Calculated properties

Within DFT (r2SCAN), a Ga atom (neighbours O at 1.78, 1.79 and 1.94 Å; nearest metal Ga at 2.70 Å; 1.83 Å from the defect) with the most spin in its sphere at an O vacancy with one H 2.1 Å away (charge 0; as H on metal; the missing O was bonded to 3 Ga; the metals nearest to the vacant site are Ga at 1.1 Å, Ga at 1.8 Å, Ga at 3.0 Å, Ga at 3.5 Å and Ga at 3.7 Å) in glassy Ga₂O₃ (remark: a learned potential made the glass; this form is never the stable one in HSE06) is found to have a s-channel spin population in the atom's projector augmented-wave sphere of 0.052 electrons, a p contribution to the atom's net spin in its projector augmented-wave (PAW) sphere of 0.083 electrons and an on-site d spin population (PAW sphere) of 0.021 electrons.
An O atom (bonded to 1 Si at 1.62 Å and 1 Al at 1.69 Å with an angle of 133°; bonded to the added Al; 0.1 Å into the amorphous SiO2 from the Si0.75Ge0.25/SiO2 interface at the channel's lower face) at a Si dangling bond (backed by two Ge and one O) with Al in place of the Si (charge 0; 0.7 Å into the Si0.75Ge0.25 from the Si0.75Ge0.25/SiO2 interface at the channel's lower face) in a stack of HfO2/SiO2 on Si0.75Ge0.25(001) strained to Si was studied in PBEsol ΔSCF on HSE06 geometries (remark: atoms' shifts narrowly missed their lab check; one small model of the interface; the alloy is an ordered stand-in), where its O 1s CLS vs. the average BE in the interior of the defect-free a-SiO₂ layer atop the channel equals -1.73 eV, its initial-state part of the O 1s shift relative to the mean line inside the amorphous SiO₂ on the channel's upper face without the defect equals -0.64 eV and its final-state (screening) part of the O 1s shift relative to the mean line inside the amorphous SiO₂ on the channel's upper face without the defect equals -1.09 eV.
Sn at one Si site 5.1 Å deep in the Si-terminated C49-TiSi₂(021) slab (cell axes ordered a < c < b) was studied in RPBE on rescaled rev-vdW-DF2 geometries (remark: the same calculation in rev-vdW-DF2 missed its lab check on pure metals; the real surface would probably be partly covered by its own adatoms), where its Sn-for-Si substitution energy vs. α-Sn(s) and Si(s) equals 1.36 eV.
The reaction Zn-O + HF → Zn-F + H-O of one molecule with one Zn-O bond in Zn₂SiO₄ with an amorphous structure (at a typical 1.95 Å Zn–O bond (attacked Zn with CN = 4 to O, leaving O bound to 1 Si + 2 Zn, angles 109° and 135° to the bond), final state) was studied in r2SCAN+rVV10 (remark: a learned potential made the glass; other bonds change too; the attacked bond doesn't fully break), where its Zn(attacked)–O(leaving) distance equals 2.40 angstrom, its Zn–F_mol distance at the attacked Zn equals 1.99 angstrom, its distance d(F–H) between the molecule's F and the H being transferred equals 2.29 angstrom and its interatomic distance between the departing O and the migrating H equals 1.02 angstrom.